Calculations on the reaction HfH2* + F* + H2(g) → HfH3* + HF(g) at a top Hf atom (originally bonded to 6 F) on amorphous HfOF2 (1.39 nm² cell) with RPBE//r²SCAN+rVV10 (remark: not checked against measurements; one site of one small amorphous model) yield a reaction energy of the ligand's uptake of 1.68 eV.

With r²SCAN, we obtain for Cu on the Sn site in tetragonal rutile SnO2 (spin-polarized, total moment 2 μB at charge state -1 and 1 μB at charge state -2) (remark: one charge would lose its carrier to a band; from an extrapolated curve; such barriers missed their lab check, and real ones can be far lower) a Marcus capture barrier (electron capture at charge -1) of 0.42 eV and a Marcus capture barrier (hole capture at charge -2) of 0.73 eV.

Calculations on Na on Zn's site in MgZn3Se4 (P-43m) (an ordered alloy, in the growth that favours it most, with chemical potentials relative to the elements of -1.96 eV for Na and -1.66 eV for Zn) with r²SCAN with HSE06 band edges (remark: not checked against measurements) yield a formation energy with Fermi level at valence band top (charge +1) of 1.87 eV, a formation energy with Fermi level at valence band top (charge -1) of 1.89 eV and a formation energy with Fermi level in mid gap of 0.57 eV.

With a collision-limit estimate on CCSD(T)//PBE0-D3(BJ), we obtain for the gas-phase reaction Ti(OMe)3(OtBu) → Ti(OMe)3 + OtBu (remark: not checked against measurements) a log10 of an upper bound on the high-pressure rate constant in s⁻¹ (200 °C) of -25.6, a log10 of an upper bound on the high-pressure rate constant in s⁻¹ (300 °C) of -17.6 and a log10 of an upper bound on the high-pressure rate constant in s⁻¹ (400 °C) of -12.0.

Calculations on the band of the C-H stretch of CH bonded to two C and Pt (2 modes per cell) at the reacting site after the step Pt(MeCp)Me3 → Pt(MeCp)Me2* + Me* on bare Ir(111) (1.0 nm² cell) with rev-vdW-DF2 (remark: such values missed their lab check in r2SCAN+rVV10; other bonds also changed, which the equation doesn't show; the product may have lower forms) yield a harmonic wavenumber (intensity-weighted mean) of 3101 cm-1.

With rev-vdW-DF2, we obtain for TiCp2(NH) adsorbed on N/Ti-terminated TiN(100) a net Bader charge on the adsorbate of -0.58 e, a work function change on adsorption (one adsorbate per 1.34 nm²) of 0.02 eV and a highest harmonic wavenumber of the adsorbate of 3408 cm-1.

With r²SCAN, we obtain for substitutional V on the Cu site in amorphous Cu50Ta50 (averaged over sites) (remark: this method missed its lab check; a learned potential made the glass; only 1 site gave a value; sites were chosen for an easy hop of the host's atom) an activation energy of the vacancy hop relative to Cu's own (barrier difference less binding) of 0.01 eV.

Calculations on MoSSe (S-Mo-Se upward) atop MoSSe (Se-Mo-S upward) in the stacking halfway from AbA BcB to AbA CaC (εxx = εyy = -4%, atomic planes listed from the bottom, A/B/C for anions and a/b/c for cations) with optB86b-vdW (remark: not checked against measurements; sensitive to the choice of valence shells) yield an energy relative to AbA BcB stacking of 14.33 meV per unit cell and an interlayer spacing between the facing atomic planes of 3.173 Å.